{"compound": "LiYI4", "space_group": "C2/m", "method": "PET-MAD-S 1.6+D3(BJ) (machine-learned potential)", "cell volume per atom [Å^3/atom]": 36}
{"compound": "SiGe5P6", "space_group": "Cm", "method": "HSE06+D3(BJ)", "cell volume per atom [Å^3/atom]": 20}